Computed values

According to DFT-HSE06, KLiO in Cmce has a lattice parameter along the a axis of 8.701 Å, a b lattice parameter of 6.358 Å, a lattice parameter c of 6.391 Å, a D_calc of 2.331 g/cm3, an average distance from each atom to its closest neighbor of 2.175 Å and a minimum nearest-neighbour distance of 1.861 Å.